| Formula | Space group | Case | Functional | Remark | Result |
|---|---|---|---|---|---|
| InAlP2 (P-4m2) with Mg on 6.25% of the Al sites (6.8×10²⁰ cm⁻³) | - | ordered alloy, periodic array of neutral dopants, at the undoped r2SCAN lattice, no spin-orbit coupling | HSE06 on r2SCAN geometries | not checked against measurements | E<sub>V</sub> − E<sub>F</sub> 0.218 eV; E<sub>C</sub> − E<sub>F</sub> 2.458 eV |
| aqueous conversion of [TaO(C6H5O7)(OH)2]²⁻ (distorted octahedral, singlet, ligand bound by 1 alcohol O and 2 carboxyl O, protonated at carboxyl O) to [Ta(C6H4O7)(OH)3(H2O)]²⁻ (pentagonal bipyramidal, singlet, ligand bound by 1 alcohol O and 2 carboxyl O) | - | balanced by liquid water; ligand, in any protonation state: citrate | r2SCAN-D4/SMD//B3LYP-D4 with no outer waters | not checked against measurements | standard-state Gibbs free energy change (25 °C) 22.8 kJ/mol |
| wurtzite GaN | P63mc | interstitial Mo, charge +3, spin 3/2, about Cs symmetry, nucleus: Ga with 4 N at 1.94 to 1.96 Å, 3.89 Å from the atom with the most spin | DD-PBE0 on HSE06 geometries | - | ⁶⁹Ga quadrupolar coupling constant C<sub>Q</sub> 10.6 MHz; integrated spin magnetization in the atom's Voronoi volume 0.012 electrons |
| an extra S atom in amorphous Ta36Si14N50 | - | in one cell, at the most stable site, with nearby atoms Ta 2.43, Ta 2.48, Ta 2.50, Ta 2.64 Å away, without zero-point energy | PBEsol on rescaled r2SCAN geometries | not checked against measurements; a most stable site has a host atom moved to another place, and a lower one may have been missed; a learned potential made the glass | absorption energy per atom at the most stable site relative to triplet-state S<sub>2</sub> gas -2.62 eV |
| a-In–Ga–Zn–O with cation ratio In:Ga:Zn = 1:2:1 | - | O atom (neighbours Ga at 1.92 Å (which has 5 O), Zn at 1.96 Å (4 O), Zn at 2.08 Å (4 O), In at 2.11 Å (6 O)), defect-free melt-quenched model 8, after rearrangement to a lower-energy configuration, 1 eV broadening, energies calibrated against the measured peak of ZnO | r2SCAN with a full core hole | not checked against measurements; a learned potential made the glass | absolute height of the 1st of 2 peaks in the oxygen K-edge absorption spectrum 1.28 Mb; σ<sub>abs</sub> at O K-edge peak 2 of 2 0.80 Mb |
| initially bare Mo(110), then modified (added Cl: 4.8 per nm²) | - | recoil ejection of Mo from the surface, kick along the outward normal to the Mo atom, which has 10 Mo-Mo and 2 Mo-Cl bonds to the surface and lies 1.82 Å below the highest atom, 0.84 nm² cell at 0 K, one trajectory after a recoil of 9.989 eV | r2SCAN molecular dynamics | - | peak restoring force on Mo 6.06 eV/Å; upward displacement of the Mo atom at maximum force 0.85 Å; polar angle of the outgoing velocity as the Mo comes free 46 °; in-plane E<sub>k</sub> of the Mo recoil as it escapes the surface 0.18 eV; substrate kinetic energy as the molybdenum atom escapes from the surface 1.66 eV; max. displacement in the slab as the Mo gets clear 1.36 Å |
| N<sub>2</sub>O* dissociating to N<sub>2</sub>* + O* on Rh(111) at 2.5 Me-amd/nm² | - | 1.57 nm² cell, Me-amd: N,N'-dimethylacetamidinate | RPBE//rev-vdW-DF2 | - | E<sub>a</sub>,rev (from separately adsorbed products) 2.50 eV; transition-state level on the energy profile, with the gas-phase reactant as zero 0.29 eV |
| GaAs (gallium monoarsenide) | F-43m | ordered substitutional alloy with Al occupying 1/8 of the Ga sites, F-43m Ga<sub>7</sub>AlAs<sub>8</sub> cell, zero net charge, (111)[11-2] shear deformation with all other strains free to relax | RPBE | - | Cauchy shear stress at 1.4% shear strain 0.45 GPa; Cauchy shear stress at 3.5% shear strain 1.09 GPa; Cauchy shear stress at 7% shear strain 2.06 GPa; Cauchy shear stress at 10.5% shear strain 2.89 GPa; Cauchy shear stress at 14% shear strain 3.60 GPa; Cauchy shear stress at 17.5% shear strain 4.18 GPa |
| BN | - | recoiling N atom, hexagonal BN structure, bonded to 3 B, 192-atom cell at 0 K, at r2SCAN+rVV10's lattice, kicked along [1 -0.55 -0.45 -0.43], 45° from pointing at a bonded neighbour, on a line that passes 0.6 Å from the N atom 5.0 Å ahead | r2SCAN molecular dynamics | - | maximum kinetic energy of any atom other than the PKA at a recoil energy of 11.9 eV 1.2 eV; maximum kinetic energy of any atom other than the PKA at a recoil energy of 14.3 eV 1.3 eV; maximum kinetic energy of any atom other than the PKA at a recoil energy of 17.2 eV 1.5 eV; maximum kinetic energy of any atom other than the PKA at a recoil energy of 20.6 eV 1.7 eV; maximum kinetic energy of any atom other than the PKA at a recoil energy of 22.6 eV 1.7 eV; maximum kinetic energy of any atom other than the PKA at a recoil energy of 24.8 eV 1.8 eV |
| SiO<sub>2</sub>/Si<sub>0.75</sub>Ge<sub>0.25</sub>(110) stack with the Si<sub>0.75</sub>Ge<sub>0.25</sub> coherently strained to silicon | - | Si atom (bonded to 1 O at 1.64 Å, 1 N at 1.82 Å and 2 Si at 2.43 to 2.47 Å; bonded to the added N; 0.8 Å into the Si0.75Ge0.25 from the interface) at a Si dangling bond (backed by three Si, a centre of the Pb family) with N in place of the Si (charge 0; 1.2 Å into the Si0.75Ge0.25 from the interface) in a stack | HSE | one small model of the interface | ground-state Si partial charge from intrinsic atomic orbitals 0.92 e |
| NH<sub>3</sub>-assisted hydrolysis of the Si–N bond in the SiCN cluster model Si(CH<sub>3</sub>)(OH)<sub>2</sub>-NHSiH<sub>3</sub> in aqueous solution | - | explicit solvation by 3 further H2O, 1 mol dm⁻³ etchant, by an associative mechanism | PBE0-D3(BJ)/SMD//B3LYP-D4 | this method missed its lab check; the change with temperature is unreliable; ωB97M-V's Si-N barriers are far below those from measured etch rates | log10 k (Eyring, per bond, k in s⁻¹, 80 °C, 1 M etchant) -0.1 |
| cubic yttrium sesquioxide | Ia-3 | N<sub>O</sub>-H<sub>i</sub> pair, charge -1, spin 1/2, about C1 symmetry, nucleus: Y with 5 O at 2.24 to 2.39 Å, 1 N at 2.43 Å and 1 H at 2.53 Å, with the most spin | r2SCAN on HSE06 geometries | hardly checked against measurements for such a metal; this charge is never the stable one; the orbital term is left out, and may be large; the isotropic part lacks core polarization | A<sub>iso</sub>(⁸⁹Y) -27.1 MHz; ⁸⁹Y dipolar hyperfine coupling constant T (A∥ = A<sub>iso</sub> + 2T) -3.87 MHz |
| amorphous In-Zn oxide (In:Zn = 1:3) | - | O atom (bonded to 2 In and 2 Zn; 3.65 Å from the defect) at an O vacancy with one H 3.4 Å away (charge -1; as H on metal; the missing O was bonded to 4 Zn; the metals nearest to the vacant site are In at 1.8 Å, Zn at 1.9 Å, Zn at 1.9 Å, Zn at 2.7 Å and Zn at 3.1 Å) | r²SCAN | not checked against measurements; a learned potential made the glass; it may ionize in a larger cell; metals trap two of the electrons, and in HSE06 such forms are almost never as stable as charge +1; without the cell's charged background, about 0.2 eV higher per unit of positive charge; with the core hole its sign may differ | initial-state O 1s core-level shift (CLS) from the mean O binding energy in the defect-free film -0.36 eV; initial-state ΔBE(O 1s) vs. the same atom without the defect -0.22 eV |
| the gas-phase ion-pair formation e⁻ + TiH(iPr)3 → TiH(iPr)2⁺ + iPr⁻ + e⁻ | - | - | r2SCAN-D4//ωB97X-D3(BJ) | not checked against measurements | thermodynamic threshold energy at 0 K 8.12 eV |
| solid Sc(C12H24N3)3 (C12H24N3 has SMILES CC(C)N=C([N-]C(C)C)N1CCCCC1) | - | hypothetical molecular crystal, P-1, primitive cell containing 2 f.u., structure prototype: the Ce analog | rev-vdW-DF2 | - | mean bond length ⟨d(Sc–N)⟩ 2.233 Å; shortest intermolecular d(H···H) 2.11 Å; nearest C–H distance between neighboring molecules 2.69 Å; shortest intermolecular d(C···C) 3.50 Å |
| amorphous Ga-Zn oxide (Ga:Zn = 5:1) | - | O atom (neighbours Ga at 1.89 Å (which has 4 O), Ga at 1.94 Å (4 O), Zn at 2.01 Å (4 O); 2.6 Å from the defect) at an O vacancy with one H 2.3 Å away (charge 0; as H on metal; the missing O was bonded to 3 Ga; the metals nearest to the vacant site are Ga at 1.6 Å, Ga at 1.7 Å, Ga at 1.9 Å, Zn at 3.2 Å and Ga at 3.3 Å) | LAK on r2SCAN geometries | a learned potential made the glass; this form is never the stable one in HSE06 | site-projected s spin magnetisation (PAW sphere) 0.021 electrons; atomic p spin population (PAW sphere) 0.088 electrons |
| hydroxyl-terminated monoclinic HfO<sub>2</sub>(-111) with 2.3 terminal and 2.3 bridged OH per nm² | - | band of the symmetric C-H stretch of CH2 bonded to C and Ga (one mode per cell) at the reacting site after the step O-H* + GaEt3 → O-GaEt2* + C2H6, 1.3 nm² surface cell | rev-vdW-DF2 | not checked against measurements; the product may have lower forms | out-of-plane IR intensity per cell 0.5 km/mol |
| a-GaZnO (Ga:Zn = 1:1) | - | O atom (bonded to 1 Ga and 3 Zn; 2.95 Å from the defect) at an O vacancy holding one H (charge +1; as H on metal; the missing O was bonded to 2 Ga and 1 Zn; nearest metals Ga at 1.5 Å, Ga at 2.1 Å, Zn at 2.3 Å, Ga at 3.3 Å and Ga at 3.4 Å) | LAK on r2SCAN geometries | such values missed their lab check; a learned potential made the glass | C_Q(¹⁷O) 1.46 MHz |
| zircon-type hafnium(IV) silicate | - | Si<sub>Hf</sub>-Ti<sub>Hf</sub> pair, ground-state structure at each charge state q | HSE | the supercell may bias an open shell's anisotropy; not checked against measurements | strain derivative of the defect formation energy, dE_f/dε, for biaxial tension in the (001) plane, q = +1, E<sub>F</sub> at the VBM 461 meV/%; strain derivative of the defect formation energy for uniaxial stress along [100] (tensile strain positive), charge state +1, E<sub>F</sub> at the VBM, minimum over defect orientations 204 meV/%; strain coefficient of the formation energy (tension positive) for uniaxial loading along [100] with free lateral relaxation, most positive over orientations, charge +1, Fermi level at E<sub>V</sub> 235 meV/% |
| C (carbon) | Fd-3m | Mo<sub>C</sub>, charge 0, spin 1, about Td symmetry, nucleus: C with 4 C at 1.52 to 1.55 Å, 3.93 Å from the atom with the most spin, mean of 12 alike | HSE | - | A(¹³C) principal value (smallest in magnitude) 0.84 MHz; intermediate-magnitude principal value of the ¹³C hyperfine tensor 0.89 MHz; principal ¹³C hyperfine coupling constant of largest magnitude 2.13 MHz; core polarisation term of the ¹³C isotropic HFCC -0.12 MHz |
| pre-reaction complex of the gas-phase protolysis Ta(CH<sub>3</sub>)<sub>3</sub>Cl<sub>2</sub> + HI → Ta(CH<sub>3</sub>)<sub>3</sub>ClI + HCl | - | S = 0 | PW6B95-D3(BJ)//ωB97X-D3(BJ) | not checked against measurements | enthalpy relative to the separated reactants at 298 K -11.3 kJ/mol |
| the reaction SiBr2CH3* → SiBrCH3* + Br* on Si-terminated hexagonal MoSi2(10-11) | - | - | harmonic transition-state theory on rev-vdW-DF2 | this method missed its lab check on barriers; no saddle, as the path falls straight to the products | log10 of the forward rate coefficient in s⁻¹ at 200 °C 12.1; log10 of the forward rate coefficient in s⁻¹ at 300 °C 12.2; log10 of the forward rate coefficient in s⁻¹ at 400 °C 12.2 |
| reaction AlH(CH<sub>3</sub>)<sub>2</sub>* → AlH(CH<sub>3</sub>)* + CH<sub>3</sub>* on Al/Ni-terminated NiAl(110) precovered with 7.5 Cl per nm² | - | supercell area of 0.94 nm² | rev-vdW-DF2 | - | length of the breaking Al-C bond in the transition state 2.40 Å; absolute value of the transition-state imaginary frequency, frozen slab 126 cm^-1; q<sub>Bader</sub>(ads) at the TS 0.28 e; ZPE(TS) − ZPE(reactant state) 0.00 eV |
| alpha-quartz SiO2 | P3221 | Ge on Si's site next to interstitial K, charge 0, spin 1/2, about C1 symmetry, nucleus: Ge with 4 O at 1.83 to 1.90 Å, part of the defect and with the most spin | HSE | this charge is never the stable one; the isotropic part lacks core polarization | isotropic hyperfine coupling A<sub>iso</sub> of the ⁷³Ge nucleus -814 MHz; uniaxial part (A∥ − A<sub>iso</sub>)/2 of the Ge-73 hyperfine tensor -13.3 MHz |
| C-type (bixbyite) In<sub>2</sub>O<sub>3</sub>(111) without adsorbates | - | C atom (bonded to 3 H and C; 2.3 Å above the adsorbate-free surface's top heavy atom; one of 3 alike) of intact adsorbed Hf(NEtMe)4, at a coverage of 0.56/nm² | r2SCAN on r2SCAN+rVV10 geometries | - | ground-state QTAIM charge of C -0.03 e; atoms-in-molecules (AIM) charge on C with the core vacancy present and its charge counted -1.11 e; screening electrons gained by the adsorbate with the core hole (Bader count, which overstates charge transfer) 0.14; full span of initial-state C 1s XPS shifts within the set of like atoms (highest − lowest) 0.68 eV |
| shorted capacitor of polar (Pca21) Hf0.5Zr0.5O2 (001) on Ti-ended TiN(111) and under Mo(110) | - | 8 cation planes thick, ordered alloy, rock-salt TiN and bcc Mo strained to fit the film, abrupt single-domain model, polarization counted from cubic fluorite, polarized away from the top interface, at the interface that the polarization points toward | r2SCAN+rVV10 | not checked against measurements; the film became distorted at an interface; the film reconstructed here | N<sub>contacts</sub>/A for O(film)–Ti(electrode) 22.7 per nm²; closest O(film)···Ti(electrode) contact 2.09 Å; mean contact distance d(O_film–Ti_electrode) 2.18 Å; N<sub>contacts</sub>/A for Hf(film)–Ti(electrode) 12.6 per nm²; closest Hf(film)···Ti(electrode) contact 2.88 Å; mean contact distance d(Hf_film–Ti_electrode) 3.28 Å |
| second transition state in the aqueous cleavage of the Ge-O bond of Ge(OH)F2-OSiH3 (a cluster model of SiGe's oxide) by F⁻ | - | 3 further explicit waters, etchant at 1 mol/L, associative path; at this point: H transfer | B3LYP-D4/C-PCM | - | length of the Ge–O bond to the leaving group 1.797 Å; magnitude of the imaginary vibrational frequency 114 cm^-1 |
| gas-phase dissociation YCl3(py)⁻ → YCl3⁻ + pyridine | - | py: pyridine | ωB97M-V//ωB97X-D3(BJ) | not checked against measurements | ΔE of dissociation at 0 K 1.62 eV |
| RhSi | Pnma | Co migration by the vacancy mechanism, on Rh's site, paired with a vacancy of Rh, axes b < a < c | optB86b-vdW on r2SCAN geometries | - | Co magnetic moment in the lowest-energy configuration 0.33 μ_B |
| 4H-carborundum | P6<sub>3</sub>mc | O<sub>C</sub>-Sc<sub>Si</sub> pair, hk configuration, C(h) and Si(k) sites, total magnetic moment 1 μ_B for q = 0 and 0 μ_B for q = -1 | HSE | such barriers missed their lab check, and real ones can be far lower | classical electron-capture energy barrier from the crossing of the configuration-coordinate curves, initial charge 0 0.00 eV; Marcus-theory energy barrier to electron capture, initial charge 0 0.00 eV; classical hole trapping barrier from configuration-coordinate potential energy curves, defect charge -1 before capture 2.02 eV; E<sub>b</sub> (Marcus), hole capture, q = -1 1.71 eV |
| Si-doped AlAs (F-43m, 6.8×10²⁰ cm⁻³, 3.12% of As sites substituted) | - | neutral dopants on a regular lattice, r2SCAN cell of the dopant-free crystal, SOC off | r²SCAN | not checked against measurements | valence band maximum relative to the Fermi level in the undoped crystal with the same hole density and a uniform neutralising background 0.143 eV |
| a-InGaO (In:Ga = 1:1) | - | In atom (bonded to 5 O at 2.03 to 2.49 Å), quenched, defect-free, sample ID 7 | r²SCAN | such values missed their lab check, which had only other elements; a learned potential made the glass | C_Q(¹¹⁵In) 256 MHz; electric field gradient asymmetry parameter 0.50 |